Q: What does TM give for MnCo2Pd9 (space group P4/mmm)?
A: The net magnetic moment μ is 0.9 μ_B/atom.

Q: What does PET-MAD-S 1.6 (machine-learned potential) give for Al2SiO5 (space group Pnnm) (+1.8% shear strain between [100] and [001])?
A: The elastic strain energy is 0.875 meV atom⁻¹ and the shearing stress is 1.437 GPa.